compound; space group; system; method; result; observed
Ti2Mo5S13; P6_3/m; -; r²SCAN; average volume per atom 18.0 A^3/atom; -
IrCu8; I4/mmm; -; r²SCAN; magnetization M 0.00 μB per atom; -
Ca2P2S6; P2_1/c; -; r²SCAN; magnetization M 0.00 μB per atom; -
HfO2: monoclinic HfO2 with 1 Cu, 1 F and 1 H added, and 1 O removed, in charge state +1, structure 9e9b84; -; -; PBEsol; energy change from the start -1.00 eV; -
La3Sb; Pm-3m; (221) surface; GGA-PBE; surface energy σ 0.73 J/m²; -
yttrium oxyselenide; P-3m1; -; HSE; theoretical band gap 3.20 eV; -
RhBi2; P2_1/c; -; r²SCAN; E_f -0.22 eV atom⁻¹; -
Ac2ThO5; R-3m; -; r²SCAN; average volume per atom 16.9 A^3/atom; -
calcium azide; Fddd; -; HSE; "theoretical direct band gap 4.78 eV; calculated density 2.19 g/cm³; ΔE vs. competing phases 131 meV per atom"; density = 2.2 g/cm³
Zr4Al3C6; R3m; -; r²SCAN; "calculated density 5.34 g/cm³; ΔE vs. competing phases 25 meV per atom; cohesive energy of the solid 6.81 eV atom⁻¹; density of states at the Fermi energy 0.08 per eV per atom"; -
SiC: 4H-SiC with 3 Si added and 2 C removed, structure ed0d0a; -; -; PBEsol; energy change from the start -1.99 eV; -
ZrSn5S12; P2/m; -; HSE06+D3; E_f -0.70 eV atom⁻¹; -
C15 SrPd2; -; -; r²SCAN; bulk modulus B 91 GPa; -
Cs2CuNbTe4; C2; -; r²SCAN+rVV10; magnetization M 0.00 μB per atom; -
Mn3Al5; I4/mmm; -; r²SCAN; magnetization M 0.35 μB per atom; -
Ru2Pd3; R-3m; -; r²SCAN; E_f 0.20 eV atom⁻¹; -